Computed values

amorphous HfO2 with 6.7 OH per nm², reaction [C4H9S]* + InMe3 → Me* + [C4H9S]InMe2 (InMe3 = trimethylindium) at a full inhibitor layer of butanethiol (bound by BuSH + OH* → C4H9S* + H2O; 3.3 per nm²), 1.19 nm² cell by optB88-vdW//r2SCAN+rVV10 (remark: not checked against measurements; from a constrained structure, not a true saddle; one patch of a glass that a learned potential made; the products lie above the transition state) -> transition-state energy referenced to the reactants at infinite separation -0.11 eV
amorphous Al2O3 with 7.2 OH per nm², diethylzinc adsorbed on a full inhibitor layer of (dimethylamino)trimethylsilane (bound by SiMe3(NMe2) + H* → SiC3H9* + C2H7N; 2.7 per nm²), less one molecule per cell,, 1.11 nm² cell by ωB97M-V//r2SCAN+rVV10 (remark: not checked against measurements; one patch of a glass that a learned potential made; the slab has a lower form) -> adsorption energy for molecular (undissociated) adsorption, negative if favourable -1.28 eV